Simulation summary

Q: What does the study of adsorption in HSE06 (starting from r2SCAN's structures) give for a (1 1 0)-oriented surface of KNb8O14 (space group Pbam)?
A: The E_ads of CO (HSE06) is -0.90 eV.